First-principles data

formula, case, theory, remark, result
substitutional S on the Si site near the Si(001) surface covered with SiO2, "in the silicon, 4.0 Å away from interface 1", TASK, one site in one model; one charge is only metastable; the same calculation in HSE06 missed its lab check, +2/+1 CTL with respect to the VBM of Si -0.13 eV
near-interface Si vacancy in HfO2/Si(001), "interface 1: upper (001) face of Si next to HfO2, distance into Si: 1.7 Å, site coordination: 4 Si", HISS, one site in one model; one charge is only metastable; the defect moves or rebonds away from this site; includes a wider rearrangement of the stack; the carrier is trapped on other atoms nearby; not converged with the cell's size; the same calculation in HSE06 missed its lab check, 0/-2 CTL with respect to the VBM of Si 1.81 eV
O_i near the interfaces of the HfO2/SiO2/Si(001) stack, "0.1 Å into the amorphous SiO2 from interface 2, the first interface of SiO2 with HfO2, bonded to 1 Hf + 1 O + 1 Si at charge 0, bonded to 1 Hf + 1 Si at charge -2", TASK, one site in one model; one charge is only metastable; the defect moves or rebonds away from this site; its depth differs with its charge; the same calculation in HSE06 missed its lab check, 0/-2 CTL with respect to the VBM of Si -2.42 eV; -1/-2 CTL with respect to the VBM of Si -3.86 eV
regular Si-Si bond with 2 added H in the interfacial region of Si4O5N2 on Si(001), "0.1 Å deep in a-Si4O5N2, measured from interface 2", TASK, one site in one model; one charge is only metastable; the passivant doesn't stay bonded at the defect; the defect moves or rebonds away from this site; the same calculation in HSE06 missed its lab check, +2/0 CTL with respect to the VBM of Si -0.58 eV
a Si vacancy near the interface of Si3N4 on Si(111), "1.7 Å into the Si from interface 1, at a site bonded to 4 Si", TASK, one site in one model; a metastable level in HSE06; the same calculation in HSE06 missed its lab check, -1/-2 CTL with respect to the VBM of Si 0.99 eV
interstitial H near the Si2N2O/Si(001) interface, "1.3 Å on the Si side of interface 2, coordinated by 2 Si at charge +1 and by 1 Si at charge -1", r²SCAN, one site in one model; a metastable level in HSE06; the same calculation in HSE06 missed its lab check, +1/0 CTL with respect to the VBM of Si 0.59 eV; 0/-1 CTL with respect to the VBM of Si 0.29 eV